| compound | space group | system | functional | remark | result |
|---|---|---|---|---|---|
| H interstitial in amorphous In-Ga-Zn-O (In:Ga:Zn = 1:3:2) | - | averaged over sites | HSE06 (relaxed in HSE06) | a learned potential made the glass; not checked against measurements; some of its traps are shallow in r2SCAN, and may ionise in a larger cell | hydride-to-hydroxyl conversion energy at charge -1 with two electrons trapped beside the OH -0.37 eV |
| monoclinic HfO2 | P21/c | Sc on Hf's site next to interstitial H, net spin 1 μB at charge -1 and 0 μB at charge -2 | DD-r2SCAN | one charge is never the lowest (negative U); the pair isn't bound at some charges; one vibration describes it poorly; the host also self-traps holes; such values missed their lab check | emission bandwidth at 0 K for hole capture by a center of charge -2 0.52 eV |
| the gas-phase dissociative ionization e⁻ + AuMe3 → AuMe2⁺ + CH3 + 2 e⁻ | - | - | r2SCAN-D4//ωB97X-D3(BJ) | not checked against measurements | 0 K thermochemical threshold energy 9.01 eV |
| HfZrO4 | Pc | W on Hf's site, net spin 0 μB at charge +2 and 1 μB at charge +1 | HSE06 | the host also self-traps holes; such energies were too low in their lab check | vertical PL energy, valence band hole captured by the defect at q = +1 2.10 eV; vertical absorption energy for exciting a valence band electron to the defect at charge +2 4.03 eV |
| first transition state in the aqueous cleavage of the Si-O bond of Si(CH3)3-OSi(OH)3 (a cluster model of a silylated oxide or low-k film) by F⁻ with NH4⁺ | - | 3 further explicit waters, etchant at 1 mol/L, its parts already together, associative path; at this point: Si-F forms | B3LYP-D4/C-PCM | - | interatomic distance r(Si-O) for the bond to the departing group 1.792 Å; unsigned wavenumber of the imaginary mode 110 1/cm; interatomic distance r(Si-F) for the developing bond 2.186 Å; angle of the bond being formed to the leaving-group bond 174 degrees |
| the reaction H2* → 2 H* on Ir(111) precovered with 1.9 CH2CHCH2 per nm² | - | 1.03 nm² cell | harmonic transition-state theory on RPBE//rev-vdW-DF2 | the saddle is mainly another motion than the bond's breaking | log10 k_fwd (s⁻¹) at 200 °C 9.0; log10 k_fwd (s⁻¹) at 300 °C 9.5; log10 k_fwd (s⁻¹) at 400 °C 9.8; log10(k_rev/s⁻¹) at 300 °C, per site at unit coverages 5.8; common logarithm of the reaction probability per surface collision from the gas phase at 300 °C, layer blocking not included -3.7 |
| dissociative attachment process e + RuOCl₄ → O + RuCl₄⁻ in the gas phase | - | - | PBE0-D3(BJ)//ωB97X-D3(BJ) | not checked against measurements | 0 K thermochemical threshold energy -1.04 eV |
| gas-phase dissociative ionization e⁻ + MoO2Et → Mo(O)Et + O⁺ + 2 e⁻ | - | - | CCSD(T)//ωB97X-D3(BJ) | not checked against measurements; a large triples correction | 0 K thermochemical threshold energy 20.40 eV |
| gaseous AlCpH | - | name: (cyclopentadienyl)hydridoaluminium | ωB97M-V without VV10//ωB97X-D3(BJ) | not checked against measurements | static isotropic electronic polarizability α_iso 13.6 Å3 |
| methylated a-SiO₂ (SiOCH model) with 2.8 Si-CH₃ and 1.4 OH per nm² | - | reaction OH* + phenol → OPh* + H2O, slab cell with a surface area of 1.45 nm² | r2SCAN+rVV10 | one patch of a glass that a learned potential made; the slab may have a lower form | Bader charge of the reacting Si atom at the transition state 3.35 e; Bader charge of the reacting H atom at the transition state 0.64 e |
| *CH₂CCH → *CHCCH + *H on TaSi₂(101̄2) (Si-terminated) | - | - | r2SCAN+rVV10//rev-vdW-DF2 | not checked against measurements; the surface itself rearranges | ΔE_rxn (species adsorbed separately) -0.12 eV |
| amorphous Al2O3 with 7.2 F per nm² | - | C atom (in CH3; bonded to 3 H, and to Al of the surface) of reacted InMe3 (split into C2H6In (on F) and CH3 (on Al)), coverage 0.90 per nm² | r2SCAN+rVV10 | one small patch, and a learned potential made the glass; the surface is metastable, as it has a lower form; other products may be lower | C-H bond distance 1.09 Å; C–Al(surf) bond length 1.94 Å; height relative to the topmost heavy atom of the surface before adsorption 0.9 Å |
| second intermediate in the cleavage of the Si–Ge bond of the SiGe cluster model SiF₃-GeH₃ by HF₂⁻ in aqueous solution | - | 3 further explicit waters, etchant at 1 mol/L, associative path; at this point: adduct | ωB97M-V/SMD//B3LYP-D4 | - | Wiberg bond order (WBO) of the silicon–germanium bond to the leaving group 0.76; IAO-derived charge of the silicon center 1.75 e; partial charge on the leaving germanium from intrinsic atomic orbital analysis 0.01 e |
| YGa2 | P6/mmm | r2SCAN structure | HSE06 + Boltzmann transport with a constant relaxation time | the same calculation in r2SCAN missed its lab check on Hall coefficients for a constant mean free path; the lattice has imaginary phonons at 295 K in one or more functionals | 295 K ordinary Hall coeff. (low field, B along a, − for electrons, + for holes) 1.66 ×10⁻¹⁰ m³/C; 295 K low-field ordinary Hall coefficient (B along c, electrons negative, holes positive) 3.23 ×10⁻¹⁰ m³/C; orientationally averaged weak-field ordinary Hall coefficient at 295 K 2.18 ×10⁻¹⁰ m³/C |
| a 5-atom Mo cluster on Rh(111) | - | lowest form found, unreacted with the surface | RPBE | the same calculation in r2SCAN+rVV10 missed its lab check | binding energy per atom relative to isolated adatoms (positive = bound) 0.37 eV; ΔE per atom relative to bulk metal 0.94 eV; average binding energy per atom of the supported cluster, free-atom reference (positive = bound) 4.71 eV; reaction energy for dissociation into adsorbed fragments of 3 and 2 atoms 0.94 eV |
| bare Ag(111) | - | ordered monolayer of the thiol C12H10S (R-SH → RS* + ½ H2, R = biphenyl-4-yl) | BEEF-vdW on rev-vdW-DF2 geometries | this kind of calculation missed its lab check; without the metal adatoms that real thiolates bind | surface coverage that minimizes the energy per molecule (out of 3.47, 3.97 and 4.63) 3.47 molecules/nm² |
| gaseous ZnMeI | - | name: iodo(methyl)zinc | ωB97M-V//ωB97X-D3(BJ) | - | ionisation energy (vertical) 9.42 eV |
| dititanium nitride | P4₂/mnm | Ge diffusing by the vacancy mechanism, on the Ti sublattice, in a pair with one Ti vacancy | PBEsol on r2SCAN geometries | not checked against measurements; activation energies built on it missed their lab check | migration barrier E_m (∥ [001]) 2.77 eV; upper bound on the migration barrier for three-dimensional diffusion 3.07 eV; highest saddle-point energy for solute jumps, relative to the most stable solute–vacancy pair 1.06 eV |
| H₄SiO₄ dissolved in water | - | singlet, protonated at O ×4; ligand, in any protonation state: silicate | ωB97M-V/SMD//B3LYP-D4 with 12 explicit outer waters | - | average net IAO charge on all outer waters combined 0.13 e |
| H diffusion into the Si-terminated C54-TiSi₂(111) surface | - | axes a < b < c, 1.5 H atoms/nm², from its most stable site on the surface to that up to 2.15 Å deep, no tunneling | r2SCAN+rVV10 + harmonic transition-state theory on rescaled rev-vdW-DF2 geometries and vibrations | not checked against measurements; the clean surface is partly reconstructed | common logarithm of the first-order rate constant (s⁻¹) at 200 °C 4.4; common logarithm of the first-order rate constant (s⁻¹) at 300 °C 5.9; common logarithm of the first-order rate constant (s⁻¹) at 400 °C 7.0 |
| one Ga atom on free-standing pristine monolayer InSe | - | - | rev-vdW-DF2 on r2SCAN+rVV10 geometries | the same calculation in r2SCAN+rVV10 missed its lab check; may not be converged | E_ads at the most favorable site, referenced to the isolated atom, positive for binding 1.35 eV; transition-state energy relative to the isolated atom, for passage through the sheet 0.16 eV |
| Y:Hf₀.₅Zr₀.₅O₂ in the antipolar Pbca phase, 18.8 cation% Y, with compensating V_O on 4.69% of O sites | - | fully relaxed Hf₁₃Zr₁₃Y₆O₆₁ supercell, one special quasi-random structure | LDA | not checked against measurements; the polar phase is strongly distorted; a more distorted form of the stress-free polar phase is lower; the antipolar phase is strongly distorted; a more distorted form of the stress-free antipolar phase is lower | energy difference from the polar Pca2_1 phase, E − E(Pca2_1) -23.5 meV per formula unit |
| amorphous phase of In-Ga-Zn-O with 3:1:2 cation stoichiometry | - | Zn atom (bonded to 4 O; 2.32 Å from the defect) at an O vacancy (charge 0; the missing O was bonded to 1 In and 3 Zn; nearest metals In at 1.7 Å, Zn at 2.0 Å, Zn at 2.3 Å, Zn at 2.5 Å and Zn at 3.4 Å) | r²SCAN | such values missed their lab check; a learned potential made the glass; it may ionize in a larger cell | ⁶⁷Zn quadrupole coupling constant (C_Q) 34.0 MHz; asymmetry parameter of the nuclear quadrupole interaction 0.71 |
| reaction CH3C(CH2)CH2* → tmm* + H* on N-terminated ε-TaN(10-11) | - | tmm: trimethylenemethane | optB88-vdW//rev-vdW-DF2 | the same calculation in rev-vdW-DF2 missed its lab check | energy barrier for the surface reaction from the adsorbed initial state 0.64 eV |
| gaseous Mo(NtBu)2Cl2 | - | name: bis(tert-butylimido)dichloromolybdenum | B2GP-PLYP-D3(BJ)//ωB97X-D3(BJ) | not checked against measurements | electron affinity at the fixed neutral geometry 0.55 eV; adiabatic electron affinity EA_ad 1.29 eV; anion vertical detachment energy 1.75 eV |
| (213̄3) twin boundary in hcp Re | - | - | r²SCAN | - | radius of the largest empty sphere, measured to the nearest atom center 2.08 Å |
| adsorbate-free Mo(110) surface | - | ordered monolayer of the amine C8H19N (R-NH2 → RNH2*, R = octyl), packing density 4.09 molecules/nm², 2 per supercell | BEEF-vdW on rev-vdW-DF2 geometries | this kind of calculation missed its lab check; such changes were mostly too negative | coating-induced work function change -2.39 eV |
| titanium substituted on the hafnium site at the 180° domain wall on (100) in ferroelectric Pca2_1 HfO₂ | - | tetragonal mode in phase across the wall, in-register polar layers, 0 charge state, defect position (0, 0, 0) in nonpolar parent cell units, one defect every 51 Å² of wall, non-crossing wall motion (O within its cation tetrahedron) | r2SCAN+rVV10 | not checked against measurements; depends on the cell's width | E_b of the pristine domain wall (same wall area) 0.308 eV |
| gas-phase dissociation TeCl(SMe) → TeCl + SMe | - | - | B2GP-PLYP-D3(BJ)//ωB97X-D3(BJ) | not checked against measurements | BDE(0 K) 2.20 eV |
| association complex formed by NbI₅ and BH₃ in the gas phase before they exchange ligands to yield NbHI₄ and BH₂I | - | calculated as a singlet | ωB97X-D3(BJ) | - | r_B–I (bond formed during the reaction) 2.46 Å; bond order (Mayer) of the B–I bond formed on going from reactants to products 0.50 |
| aqueous oxidation of the Ge-H bond of GeH(GeH3)2-H (a cluster model of germanium) by H2O2 with HCl | - | extra explicit H2O: 3, etchant: 1 M and preassociated, oxidation: single-step | ωB97M-V/SMD//B3LYP-D4 | this method missed its lab check; the change with temperature is unreliable; B3LYP-D4 and ωB97M-V disagree, so the saddle may be misplaced; ωB97M-V's barriers for Ge and SiGe are far above those from measured etch rates | activation free energy at 80 °C (largest rise from the reactants or any earlier minimum) 135.6 kJ/mol; log₁₀(k_TST/s⁻¹) per bond (80 °C, [preassociated etchant] = 1 M) -7.2 |
| reaction Ni(CH2CHCH2)(Cp)* → Ni(cyclo[CCHCHCHCH])(CH2CHCH2)* + H* on Si-terminated NiSi2(111) precovered with 5.2 I per nm² | - | lateral cell area: 1.15 nm² | RPBE//rev-vdW-DF2 | the surface itself rearranges; DFT didn't follow the whole path; the reactant is unbound in this method, so this means little | energy barrier for the surface reaction from the adsorbed initial state 3.27 eV |